Calculated properties

Formula & Space group & Functional & Density of electronic states g(E) within roughly 0.4 eV on either side of the Fermi level [states/eV per atom] \\
\hline
Mo$_{3}$B$_{2}$ & P4/mbm & HSE06 & 0.397 \\
Ru$_{2}$CoNi$_{3}$Al$_{6}$ & P4mm & BEEF-vdW & 0.440 \\